DFT results

Vacancy-assisted diffusion of substitutional nitrogen on silicon sites in Si (q=0, unpaired electrons: 1) was studied in HSE06 (remark: The program warned of excitonic_instability at the lowest form or on the highest hop, so an electronic state may not be the lowest; this method missed its lab check), where its three-dimensional diffusion barrier equals 3.30 eV.
The (101) face of CuNi₂Zn₃ in P4/mmm (terminated by NiZn over CuZn) was studied in r²SCAN, where its surface relaxation Δz of the outer Zn atoms (relative to the slab center, outward positive) equals -0.09 Å and its surface relaxation Δz of the outer Ni atoms (relative to the slab center, outward positive) equals -0.23 Å.
The (101̄0) face of hexagonal H₃Pu in P6₃/mmc (terminated by half a plane of H over PuH₂) was studied in r²SCAN, where its mean of the two principal surface stresses (tension positive) equals 0.8 N/m.
Sulfur on the tin site (SSn) in S₄SnSr₂ in Ama2 (under the most favorable growth conditions for the defect) was studied in r2SCAN+rVV10 with HSE06 band edges (remark: further charges may be stable), where its E_f(q = +2, EF = E_VBM) equals -0.01 eV, its E_f(q = +1, EF = E_VBM) equals 1.17 eV, its E_f(q = 0, EF = E_VBM) equals 2.34 eV, its E_f(q = -1, EF = E_VBM) equals 4.49 eV and its E_f(q = -2, EF = E_VBM) equals 6.60 eV.
A vacant oxygen site (VO) in Bi₆O₁₅P₂Zn in C2 (Wyckoff position 4c at (0.03, 0.23, 0.16), growth conditions giving the defect its lowest formation energy) was studied in r2SCAN with HSE06 band edges (remark: further charges may be stable), where its ΔHf (EF = E_VBM + Eg/2) equals 0.13 eV.
The (110) face of Cu₂HgS₃SeSn in Cm (terminated by half a plane of Hg over Se and, on the other side, terminated by half a plane of Hg over S) was studied in r²SCAN, where its average surface energy equals 0.40 J m⁻² and its mean tensile surface stress averaged over in-plane directions equals 0.0 N/m.
Within r2SCAN with HSE06 band edges, a nitrogen atom occupying an oxygen lattice site (NO) in Al₂O₅Si in Pnnm (4g (0.42, 0.64, 0), in the defect's most favourable growth limit) (remark: further charges may be stable) is found to have a ΔHf (EF = E_VBM + Eg/2) of 1.86 eV.
Within r2SCAN with HSE06 band edges, a chlorine atom occupying an oxygen lattice site (ClO) in wolframite-type MgMoO₄ (Wyckoff position 4g (0.28, 0.39, 0.06)) (remark: further charges may be stable) is found to have a (+1/0) thermodynamic transition level above the valence band edge of 3.05 eV and a (+1/0) thermodynamic transition level below the conduction band edge of 0.90 eV.
A random substitutional alloy of ScMg₀.₅Al₀.₅ in Pm3̄m was studied in r²SCAN, where its enthalpy of mixing equals -23.7 meV/atom, its Ω (regular solution model) equals -0.189 eV per shared site, its spin magnetisation per atom equals 0.00 μ_B/atom, its density equals 2.79 g/cm³ and its V/V_Vegard − 1 equals -0.7 %.
Within r2SCAN+rVV10, the (010) surface of Sc2Te3 in C2/m (ending in ScTe2 over Sc2Te2, from the bulk band edges) is found to have an ionization energy of 4.83 eV.
Within r²SCAN, the (10-1) surface of Na4P4O8N4H4·2H2O in C2/c (ending in H over H, NaO and O) is found to have a surface energy σ of 0.40 J m⁻².
The (110) face of LiO₈Ta₃ in C2/c (terminated by O over O, from the bulk band edges) was studied in r²SCAN, where its CBM depth below vacuum equals 5.40 eV.
When NbS2 (phase not stated) is measured, the formation enthalpy is -1.23 eV/atom (298.15 K). Within r2SCAN+rVV10, 1T-NbS₂ is found to have a ΔHf of -1.18 eV atom⁻¹.
N on Te's site in La2Ag2O2TeSe in P4mm (in the growth that favours it most) was studied in r2SCAN with HSE06 band edges, where its E_f(q = +1, EF = E_VBM) equals 3.92 eV, its E_f(q = 0, EF = E_VBM) equals 4.78 eV and its E_f(q = -1, EF = E_VBM) equals 4.98 eV.
Within r²SCAN, the (100) face of AlAu₂InSr in P4/nmm (terminated by AlAu2InSr over AlAu2InSr) is found to have a mean of the two principal surface stresses (tension positive) of 0.9 N/m.
A carbon atom occupying a selenium lattice site (CSe) in 2H-Se₂W (under the most favorable growth conditions for the defect) was studied in r2SCAN+rVV10 with HSE06 band edges (remark: further charges may be stable), where its E_f(q = 0, EF = E_VBM) equals 2.45 eV, its E_f(q = -1, EF = E_VBM) equals 3.24 eV and its E_f(q = -2, EF = E_VBM) equals 5.20 eV.
A neutral vacant cadmium site (VCd) in Ag₄CdGe₂S₇ in Cc (μ_Cd at the Cd-rich limit) was studied in r²SCAN, where its defect formation energy (no ionic relaxation) equals 3.47 eV and its total moment difference (final − initial) equals 0.0 μ_B.
A fluorine atom occupying a selenium lattice site (FSe) in Ag₂CdSSe₃Sn in Cm (site 4b, x/a = 0.12, y/b = 0.24, z/c = 0.74) was studied in r2SCAN+rVV10 with HSE06 band edges (remark: further charges may be stable), where its (+1/-1) thermodynamic transition level above the valence band edge equals 0.76 eV and its (+1/-1) thermodynamic transition level below the conduction band edge equals 0.06 eV.
A nitrogen atom occupying a silicon lattice site (NSi) in ordered Ba₁.₅Ca₀.₅Si in Ibam was studied in r2SCAN with HSE06 band edges (remark: further charges may be stable), where its unpaired electron count at charge 0 equals 1.
The (001) surface of L10 PtZn in P4/mmm (ending in half a plane of Zn over Pt) was studied in r²SCAN, where its surface energy σ equals 1.76 J m⁻².
A pair made of a fluorine atom occupying an oxygen lattice site and a fluorine atom occupying an oxygen lattice site (FO–FO) in OZn was studied in PBE0, where its binding energy Eb ((F_O–F_O) (q = +2) from F_O (q = +1) + F_O (q = +1), positive if bound) equals -0.49 eV.
Interstitial O in SrCu2O2 in I41/amd (in the growth that favours it most) was studied in r2SCAN with HSE06 band edges (remark: further charges may be stable), where its ΔHf (EF = E_VBM + Eg/2) equals 1.17 eV.
Within r²SCAN, the (100) face of B₂Ta₃ in P4/mbm (terminated by Ta over B) is found to have a mean of the two principal surface stresses (tension positive) of 2.9 N/m.
Within r2SCAN with HSE06 band edges, interstitial Ta in LaTaO4 in Cmc21 (remark: further charges may be stable; The perfect crystal gains by a distortion that a defect or a carrier set off in another calculation, so it is probably unstable at 0 K, and these numbers are for the undistorted form) is found to have an unpaired electron count at charge +5 of 0.00 and an unpaired electron count at charge +4 of 1.